HSE06 on r²SCAN geometries run on amorphous oxide with a metal composition of In:Ga:Zn = 1:3:2, Ga atom (bonded to 5 O; 2.50 Å from the defect) at interstitial H (charge +1; as a hydroxyl; nearest metals Ga at 2.4 Å, Ga at 2.5 Å, Ga at 2.5 Å, Zn at 2.6 Å and In at 3.1 Å) (remark: such values missed their lab check; a learned potential made the glass) finished: quadrupole coupling C_Q of ⁷¹Ga = 26.5 MHz
rev-vdW-DF2 in Quantum ESPRESSO on VASP's geometries run on bilayer of α-In2Se3-type Al2Te3 (fourfold side down) on α-In2Se3-type Al2Te3 (fourfold side up) midway between AcBbA BaAcB and AcBbA CbBaC stacking, sites lettered from the bottom, anions in capitals (remark: not checked against measurements; sensitive to the choice of valence shells) finished: energy relative to AcBbA BaAcB stacking = 14.90 meV per unit cell
RPBE//rev-vdW-DF2 run on surface step Al(C2H5)3(ads) → Al(C2H5)2(ads) + C2H5(ads) on Al/Sc-terminated Al3Sc(111) with a preadsorbed N(CH3)2 coverage of 3.4 nm⁻², 1.16 nm² cell (remark: the layer rearranges into a higher form than its reference, and a lower one may exist; it binds differently on the clean surface) finished: energy of the transition state less that on the clean surface, both relative to the gas = 2.55 eV
RPBE on rescaled r²SCAN geometries run on niobium (Nb) (Im-3m), freestanding 1.17 nm thick membrane with (110) surface orientation, made, 5 atomic layers, with 6.4 N atoms/nm² adsorbed in an ordered layer on the top face (remark: not checked against measurements) finished: adsorption energy per N atom (against ½ N2, negative if bound, without zero-point energy) = -1.46 eV
B2GP-PLYP-D3(BJ)//ωB97X-D3(BJ) run on gas-phase dissociative electron attachment e⁻ + ScH(NEtMe)2 → ScH(NEtMe)⁻ (rearranged) + NEtMe (remark: not checked against measurements) finished: thermochemical threshold energy at 0 K = 3.31 eV
r²SCAN+rVV10 on rev-vdW-DF2 geometries run on clean β-Ga2O3(010) slab, ordered monolayer of the phosphonic acid C6H7O3P (R-PO(OH)2 → RPO3H* + H*, R = phenyl, H* on a surface anion), 1.46 molecules per nm², 1 per cell (remark: not checked against measurements; the uncoated surface has a lower, rebuilt form; protons moved, so the layer isn't quite the equation's product) finished: reaction energy per molecule (from the uncoated surface and the gas, negative if favourable) = -4.97 eV
binary-encounter-Bethe (BEB) theory on G0W0 levels//ωB97X-D3(BJ) run on gaseous NMe3, name: trimethylamine (remark: not checked against measurements) finished: electron energy at the peak of the ionization cross section = 74 eV
r²SCAN-D4/SMD//B3LYP-D4 run on the aqueous cleavage of the Si-O bond of SiF-O at a corner of the prism Si6O9, on the edge between its two triangles, whose other corners bear H (a cluster model of SiO2) by acid hydrolysis with H3O⁺, 3 further explicit waters, etchant at 1 mol/L, associative path (remark: this method missed its lab check; probably too high, as the hydronium must stay beside the bond) finished: Gibbs energy of the reactant complex relative to the separated reactants (25 °C) = 35.5 kJ/mol, Gibbs energy of the first transition state relative to the separated reactants (Si-O forms, 25 °C) = 72.5 kJ/mol, Gibbs energy of the first intermediate relative to the separated reactants (adduct, 25 °C) = 66.5 kJ/mol, Gibbs energy of the second transition state relative to the separated reactants (Si-O forms, 25 °C) = 91.3 kJ/mol, Gibbs energy of the second intermediate relative to the separated reactants (adduct, 25 °C) = 85.0 kJ/mol, Gibbs energy of the third intermediate relative to the separated reactants (adduct, 25 °C) = 96.1 kJ/mol
r²SCAN on HSE06 geometries run on antiferrodistortive strontium titanate, substitutional Rh on the Ti site, charge +1, spin 1, about C1 symmetry, nucleus: O with 1 Rh at 1.86 Å, 1 Ti at 2.16 Å and 2 Sr at 2.69 Å, 1.86 Å from the atom with the most spin (remark: some of the distortion may be the host's own; in a test radical the isotropic part was over 25% off the all-electron value) finished: isotropic ¹⁷O hyperfine coupling a = -18.5 MHz, axial ¹⁷O hyperfine coupling b (A∥ = a + 2b) = 12.9 MHz
HISS run on beta-silicon nitride, substitutional C on the Si site adjacent to substitutional Ge on the Si site, net spin 1 μB at charge -1 and 0 μB at charge -2 (remark: this method missed its lab check) finished: transition level above valence band (-1/-2) = 4.78 eV, transition level below conduction band (-1/-2) = 1.84 eV
r2SCAN run on non-crystalline In-Zn oxide of metal composition In:Zn = 1:1, Zn atom (neighbours O at 1.92, 1.96 and 1.97 Å; H at 1.64 Å; nearest metal Zn at 2.71 Å; 1.64 Å from the defect) at interstitial H (charge -1; as H on metal; nearest metals Zn at 1.6 Å, In at 1.9 Å, Zn at 2.2 Å, In at 3.2 Å and In at 3.2 Å) (remark: not checked against measurements; a learned potential made the glass; usually not the lowest form at this charge; without the cell's charged background, about 0.2 eV higher per unit of positive charge; with the core hole its sign may differ) finished: initial-state Zn 1s binding-energy shift (relative to its element's mean in the defect-free film) = 0.43 eV, initial-state Zn 1s binding-energy shift (relative to the same atom without the defect) = 0.08 eV
DD-PBE0 on HSE06 geometries run on α-Al2O3 (R-3c), interstitial Pt, charge -1, spin 1/2, about C1 symmetry, nucleus: Al with 5 O at 1.79 to 2.07 Å, 2.31 Å from the atom with the most spin (remark: this charge is never the stable one) finished: quadrupole coupling eQVzz/h of ²⁷Al = -11.5 MHz, net spin on the atom (in its Voronoi cell) = 0.051 electrons